Crystal; System; Theory; Remark; d_max(Cl-Si) within the adsorbate [Å]; Si–H bond distance in the adsorbate [Å]
SiH2Cl2 adsorbed on Si-terminated tetragonal WSi2(112) precovered with 14.5 O per nm²; 1.24 nm² cell; rev-vdW-DF2; "the surface itself rearranges; it may split as it lands; the layer has a lower arrangement that the search missed; may include a further rebuilding of the surface"; 2.08; 1.48